DFT results

- Pb2ScNbO6 (P4/mmm): SevenNet-l3i5 (machine-learned potential) E$_{form}$ -2.22 eV per atom
- Cs3AuS (P63/mmc): DFT-PBEsol E$_{form}$ -0.56 eV per atom
- Pt4B3 (C2/c): DFT-PBEsol E$_{form}$ -0.09 eV per atom
- LaLuO$_{8}$Ta$_{2}$ (P2, No. 3): DFT-r2SCAN E$_{form}$ -3.54 eV per atom
- Al$_{3}$O$_{6}$Ti (R3, No. 146): rev-vdW-DF2 E$_{form}$ -3.15 eV per atom
- Al$_{2}$O$_{6}$SnSr (I-42m, No. 121): DFT-PBEsol E$_{form}$ -2.58 eV per atom
- AlAsBiIn (Pmm2, No. 25): DFT-PBE E$_{form}$ -0.11 eV per atom
- Hf$_{2}$S$_{3}$Se (P3m1, No. 156): DFT (LDA) E$_{form}$ -1.71 eV per atom
- Pb3ZrTi2O9 (P4mm): DFT-PBEsol (remark: doubtful: it includes the strain energy of another functional's geometry) E$_{form}$ -2.40 eV per atom
- InMo$_{3}$ (Fm-3m, No. 225): DFT-PBEsol E$_{form}$ 0.37 eV per atom
- As$_{2}$Ga$_{5}$NP$_{2}$ (R3m, No. 160): DFT-r2SCAN E$_{form}$ -0.32 eV per atom
- Sr2TiNbO6 (P4/mmm): DFT-PBE E$_{form}$ -3.01 eV per atom